tetragonal InPd15Sn4 (space group P4/mmm, no. 123) by DFT-r2SCAN => reflectance at a wavelength of 450 nm 63 %, reflectance at a wavelength of 550 nm 67 %, reflectance at a wavelength of 633 nm 68 %, reflectance at a wavelength of 650 nm 68 %
Sc3S4 (space group C2/m) by DFT-r2SCAN => reflectance at a wavelength of 450 nm 23 %, reflectance at a wavelength of 550 nm 17 %, reflectance at a wavelength of 633 nm 14 %, reflectance at a wavelength of 650 nm 13 %